Calculated properties

At the DFT-LDA level, a neutral $\mathrm{Sc_{Sb}}$ center in ScGe$_2$SbTe$_5$ [P3m1] (supercell size: 36 atoms, reference: pure elements) (remark: doubtful: it includes the strain energy of another functional's geometry) shows an E$_{form}$ of -2.5 eV. According to GGA-PBEsol, a (11$\bar{2}$0) slab of La$_2$YLuO$_6$ (lanthanum yttrium lutetium oxide) [P3m1] (t$_{film}$ = 3.8 Å) has a conduction band minimum below the vacuum level of 1.6 eV. At the LDA (VWN) level, the (110) surface of β-Sn [I41/amd] (8.2 Å film) (remark: doubtful) shows a mean density of states in a window of roughly ±0.2 eV centred on E$_F$ of 0.671 states/eV per atom. According to SevenNet-0+D3(BJ) (machine-learned potential), Mo2SSe3 [C2/m] has a ΔE$_f$ of -0.8 eV atom⁻¹.